| Compound | Space group | System | Functional | Remark | Electron affinity χ [eV] | observed |
|---|---|---|---|---|---|---|
| fluorite calcium fluoride | - | (311) surface plane, 8.2 Å film | r2SCAN meta-GGA | - | 1.05 | - |
| copper indium sulfide | Pnma | (100) surface plane, 6.4 Å film | HSE06 hybrid DFT | - | 4.22 | CuInS2 (chalcopyrite, I-42d): electron affinity 4.04 eV |
| ZnCdS2 | Pmc21 | (110) surface plane, 6.8 Å film | HSE06 hybrid DFT | - | 3.64 | - |
| Ba4GeBr4 | C2/m | (110) surface plane, 13.5 Å film | HISS+SOC | - | 1.94 | - |
| InLiI4O12 | P-1 | freestanding sheet, 1 layer | HSE06+D3 | - | 3.11 | - |
| LaZnPO | P4/nmm | (100) surface, 12.0 Å film | DFT (PBEsol) | - | 2.86 | - |
| Ga2Si2O7 | P21/c | (010) surface plane, 4.7 Å film | r2SCAN+D3(BJ) | - | 4.56 | - |
| BiSc2SbTe6 | Pm | freestanding sheet, 2 layers | r2SCAN+D3(BJ) | doubtful | 3.44 | - |
| Zr3S2Se4 | C2/m | sheet, 2 layers | r2SCAN+D3(BJ) | - | 5.22 | - |
| CuCd2P2O8 | P-1 | (001) surface plane, 19.5 Å film | r2SCAN meta-GGA | - | 4.91 | - |
| Sc2YLaO6 | Pmn21 | (110) surface plane, 9.3 Å film | HSE06 hybrid DFT | - | 1.22 | - |
| TlPbCsCl6 | P312 | (11-20) surface plane, 14.4 Å film | HSE06 hybrid DFT | - | 4.42 | - |
| CaSrO2 | P4/mmm | (110) surface plane, 22.3 Å film | DFT (PBEsol) | doubtful: two programs disagree under PBEsol | 0.98 | - |
| Mg3S2Se | Cc | (010) surface, 6.1 Å film | SCAN+rVV10 | - | 2.88 | - |
| Zn3Mg2S4Se | I-4m2 | (100) surface plane, 7.8 Å film | PBEsol+D3(BJ) | - | 3.25 | - |
| HgCd3Se4 | Pmn21 | (010) surface plane, 14.9 Å film | HSE06 hybrid DFT | - | 4.60 | - |
| CuCsS | Cmcm | (100) surface plane, 7.9 Å film | HSE06 hybrid DFT | - | 2.09 | - |
| CdSe | Pmmn | (100) surface, 10.8 Å film | DFT-LDA | - | 4.82 | CdSe (hexagonal, P63mc): electron affinity 4.95 eV |
| KGeNO | Pca21 | (100) surface plane, 11.5 Å film | HISS+SOC | - | 1.58 | - |
| MgZn4S4Se | Imm2 | (100) surface, 5.8 Å film | r2SCAN meta-GGA | - | 3.30 | - |
| SnPbTe2 | R3m | (11-20) surface plane, 6.6 Å film | HSE06 hybrid DFT | - | 3.71 | - |
| Zn2SnO4 | Cmmm | (110) surface, 4.8 Å film | DFT-LDA | - | 4.84 | Zn2SnO4 (Fd-3m): electron affinity 4.33 eV |
| CdAuRbS2 | Pcca | (001) surface plane, 13.9 Å film | DFT (PBEsol) | - | 3.12 | - |
| Cs2MgCl4 | I4/mmm | (100) surface, 10.1 Å film | r2SCAN meta-GGA | - | 0.94 | - |
| Mo2S2SeTe | Cm | freestanding sheet, 2 layers | r2SCAN meta-GGA | doubtful | 4.87 | - |
| Cs3AuGe4 | Pmmn | (100) surface, 10.7 Å film | DFT-LDA | - | 2.53 | - |
| LaNa3Cl6 | R-3 | (11-20) surface plane, 10.5 Å film | HSE12s | - | 2.15 | - |
| palladium selenite | C2/m | freestanding sheet, 2 layers | optB88-vdW | - | 4.67 | - |
| YAgSSe | R-3m | (0001) surface, 10.9 Å film | MS1 | - | 4.26 | - |
| 2H-vanadium diselenide | P63/mmc | freestanding sheet, 3 layers | HSE06+D3(BJ) | doubtful | 5.44 | - |
| BiAuSr2 | Fm-3m | (110) surface plane, 11.1 Å film | HSE12s | - | 2.75 | - |
| NbNaK2Se4 | I-42m | (100) surface plane, 15.9 Å film | DFT-LDA | doubtful: the cells may differ in a second way, such as a distortion that only some of them made, so their differences needn't come from the stated change | 4.26 | - |